Task: estimate the PBEsol ΔSCF on HSE06 geometries result for a Zr atom (bonded to 6 O at 1.94 to 2.64 Å; 2.1 Å from the defect's centre; 4.6 Å into the amorphous ZrO2 from the interface) at an O vacancy (charge +1; spin moment 1 μB; 5.7 Å into the amorphous ZrO2 from the interface) in a stack of amorphous ZrO2 on amorphous Al2O3 (remark: atoms' shifts narrowly missed their lab check; one small model of the interface; includes a move of the unpaired electrons, which photoemission may not show).
Answer: final-state (screening) part of the Zr 3d shift (relative to the mean line inside the amorphous ZrO2 without the defect) -0.28 eV